First-principles data

Task: estimate the HSE06-D3(BJ)//r2SCAN+rVV10 result for the reaction Ge2H5* + H* → GeH2* + GeH4(g) (elimination from an adsorbed fragment; the group's GeH3 leaves with the other site's H, and its Ge atom bonds to that site) at the two atoms of one dimer (Ge-Ge2H5 and Ge-H) on otherwise hydrogen-terminated Si(001)-2×1 surface (2.36 nm² cell) (remark: not checked against measurements; other bonds change too).
Answer: energy of the separated products relative to the initial state 1.71 eV, reaction energy excluding product desorption 1.38 eV and energy of desorption of the volatile reaction product 0.34 eV

Task: estimate the rev-vdW-DF2 result for the reaction CH3OH* → CH2OH* + H* on Mo(110) precovered with 4.5 N(CH3)2 per nm² (1.12 nm² cell) (remark: not checked against measurements; the layer rearranges into a higher form than its reference, and a lower one may exist).
Answer: reaction energy at infinite separation of the adsorbed species -0.44 eV